Computed values

Task: estimate the r2SCAN+rVV10 with HSE06 band edges result for an YSe(100) [Fm-3m] contact to NiO(100) [Fm-3m] (remark: this method failed a lab check: a barrier's change between two metals on one substrate).
Answer: electron injection barrier 2.43 eV and hole injection barrier 2.19 eV

Q: What does r2SCAN meta-GGA give for crystalline HfTi deposited on a-HfO2 (remark: a learned potential made the glass)?
A: The vacuum work function of the separated metal slab is 3.798 eV and the unrelaxed interfacial separation energy per unit area is 4.813 J m⁻².

In the lab, Cu on MgO shows a work of adhesion of 1.92 J/m² ((100) face, 298 K, solid 7 ML Cu film, roughness factor taken as 1.14, adsorption calorimetry).
Q: What does r2SCAN+rVV10 give for Cu(111) on MgO(110) (rock salt structure) (remark: this method failed a lab check: a work of adhesion's change between two substrates)?
A: The work of separation (WoS) is 1.76 J m⁻², the work of adhesion (limited to the metal's work of cohesion) is 1.76 J m⁻² and the contact angle θ is 93 °.

Q: What does r2SCAN with HSE06 band edges give for a Ti3Cu4/Ge(111) Schottky contact (remark: this method failed its lab check)?
A: The electron injection barrier is 0.43 eV and the hole injection barrier is 0.22 eV.